{"compound": "YScZnIn", "space_group": "F-43m", "system": "neutral In vacancy, 32-atom cell, from the pure elements", "method": "LDA", "remark": "doubtful: it includes the strain energy of another functional's geometry", "E_form [eV]": 2.35}
{"compound": "thallium copper zirconium selenide (TlCuZrSe3)", "space_group": "Cmcm, orthorhombic", "system": "neutral Se vacancy (V_{Se}) (4-fold site), supercell size: 36 atoms, reference: pure elements", "method": "PET-OMat-S (machine-learned potential)", "E_form [eV]": 2.51}
{"compound": "hafnium zirconium molybdenum nitride (HfZr2MoN4)", "space_group": "P3m1, trigonal", "system": "neutral N self-interstitial (N_{i}), supercell size: 32 atoms, reference: pure elements", "method": "HSE06", "remark": "doubtful: it includes the strain energy of another functional's geometry", "E_form [eV]": 1.59}
{"compound": "RbScTe2", "space_group": "P63/mmc", "system": "neutral Rb interstitial, 32-atom cell, from the pure elements", "method": "TM", "remark": "doubtful: it includes the strain energy of another functional's geometry", "E_form [eV]": 1.15}
{"compound": "hafnium zirconium titanium nitride (Hf2Zr4TiN7)", "space_group": "Cm, monoclinic", "system": "neutral Zr vacancy (V_{Zr}) (site 4 of 4), supercell size: 42 atoms, reference: pure elements", "method": "r2SCAN+SOC", "remark": "doubtful: it includes the strain energy of another functional's geometry", "E_form [eV]": 2.44}
{"compound": "calcium indium germanide (Ca3In4Ge2)", "space_group": "P31m, trigonal", "system": "neutral Ge self-interstitial (Ge_{i}), supercell size: 27 atoms, reference: pure elements", "method": "r2SCAN+SOC", "remark": "doubtful: it includes the strain energy of another functional's geometry", "E_form [eV]": 1.93}
{"compound": "magnesium zinc selenide (MgZnSe2)", "space_group": "Cm, monoclinic", "system": "neutral Zn vacancy (V_{Zn}) (site 3 of 3), supercell size: 24 atoms, reference: pure elements", "method": "r2SCAN", "E_form [eV]": 3.93}
{"compound": "anti-ReO3-type Na3N", "system": "neutral Na vacancy (V_{Na}), 32-atom simulation cell, N-rich chemical potentials", "method": "r2SCAN+D3(BJ)", "remark": "doubtful: it includes the strain energy of another functional's geometry", "E_form [eV]": 2.26}
{"compound": "intermetallic TaWRu6", "space_group": "P4/mmm, tetragonal", "system": "neutral B interstitial defect (B_{i}), supercell size: 32 atoms, reference: pure elements", "method": "LDA", "remark": "doubtful: it includes the strain energy of another functional's geometry", "E_form [eV]": -1.56}
{"compound": "barium copper nitride (BaCuN)", "space_group": "P42/mmc, tetragonal", "system": "neutral Ba vacancy (V_{Ba}), supercell size: 24 atoms, reference: pure elements", "method": "PET-OMAD-S+D3(BJ) (machine-learned potential)", "E_form [eV]": 3.97}
{"compound": "intermetallic Ir8Pt", "space_group": "I4/mmm, tetragonal", "system": "neutral Ir vacancy (V_{Ir}) (next to 11 Ir and 1 Pt), 27-atom simulation cell, Ir-rich chemical potentials", "method": "HSE06", "remark": "doubtful: it includes the strain energy of another functional's geometry", "E_form [eV]": 2.03}
{"compound": "calcium magnesium platinum phosphide (Ca2MgPt7P3)", "space_group": "I-4m2, tetragonal", "system": "neutral Pt vacancy (V_{Pt}) (site 2 of 4), supercell size: 26 atoms, reference: pure elements", "method": "MS-B86bl", "remark": "doubtful: it includes the strain energy of another functional's geometry", "E_form [eV]": 1.41}
{"compound": "Ba2Ag4SnGe3", "space_group": "P-4m2", "system": "neutral Ge vacancy (5-fold site), 30-atom cell, from the pure elements", "method": "r2SCAN", "remark": "doubtful", "E_form [eV]": 1.02}
{"compound": "intermetallic Sc3Ir2NiSn3", "space_group": "P31m, trigonal", "system": "neutral Sc-on-Ir antisite defect (Sc_{Ir}), supercell size: 27 atoms, reference: pure elements", "method": "PBEsol", "remark": "doubtful", "E_form [eV]": 2.04}
{"compound": "Ti2PdCu2", "space_group": "P4/nmm", "system": "neutral Ti vacancy (10-fold site), 40-atom cell, from the pure elements", "method": "PBEsol", "remark": "doubtful", "E_form [eV]": 2.73}
{"compound": "intermetallic WCr3", "space_group": "P4/mmm, tetragonal", "system": "neutral Cr vacancy (V_{Cr}) (next to 8 Cr), 32-atom simulation cell, W-rich chemical potentials", "method": "SevenNet-0 (machine-learned potential)", "E_form [eV]": 2.20}
{"compound": "yttrium scandium indium nitride (Y2Sc5InN8)", "space_group": "R3m, rhombohedral", "system": "neutral N vacancy (V_{N}) (site 6 of 8), supercell size: 48 atoms, reference: pure elements", "method": "r2SCAN+rVV10", "remark": "doubtful: it includes the strain energy of another functional's geometry", "E_form [eV]": 2.43}
{"compound": "Ge1 Ir2 Pt6 Si7", "space_group": "Pm, monoclinic", "system": "neutral Si vacancy (V_{Si}) (site 2 of 7), supercell size: 32 atoms, reference: pure elements", "method": "HSE06", "remark": "doubtful: it includes the strain energy of another functional's geometry", "E_form [eV]": 2.07}
{"compound": "intermetallic Pt3Ag", "space_group": "C2/m, monoclinic", "system": "neutral Pt-on-Ag antisite defect (Pt_{Ag}), 36-atom simulation cell, Ag-rich chemical potentials", "method": "PBEsol", "remark": "doubtful: it relaxed to a cell whose proportions differ from the given one's by over 8%", "E_form [eV]": 0.13}
{"compound": "magnesium ruthenium germanide (MgRu2Ge2)", "space_group": "P4/mbm, tetragonal", "system": "neutral Mg-on-Ru antisite defect (Mg_{Ru}), supercell size: 30 atoms, reference: pure elements", "method": "PBEsol", "E_form [eV]": 1.15}
{"compound": "langasite-type Ca3Al3Si2TaO14", "system": "neutral O vacancy (V_{O}) (next to 1 Al and 1 Si), supercell size: 46 atoms, reference: pure elements", "method": "HSE06", "remark": "doubtful: it includes the strain energy of another functional's geometry", "E_form [eV]": 5.99}
{"compound": "intermetallic Mg5AgZn2", "space_group": "Fmmm, orthorhombic", "system": "neutral Mg vacancy (V_{Mg}) (14-fold site), supercell size: 32 atoms, reference: pure elements", "method": "PBEsol", "E_form [eV]": 1.28}
{"compound": "rubidium beryllium chloride (RbBeCl3)", "space_group": "C2/m, monoclinic", "system": "neutral H interstitial defect (H_{i}), supercell size: 30 atoms, reference: pure elements", "method": "r2SCAN+D3(BJ)", "remark": "doubtful: it includes the strain energy of another functional's geometry", "E_form [eV]": 2.37}
{"compound": "intermetallic HfPdNiAl", "space_group": "P-6m2, hexagonal", "system": "neutral Ni-on-Hf antisite defect (Ni_{Hf}) (14-fold site), supercell size: 32 atoms, reference: pure elements", "method": "optB88-vdW", "remark": "doubtful: it includes the strain energy of another functional's geometry", "E_form [eV]": 2.18}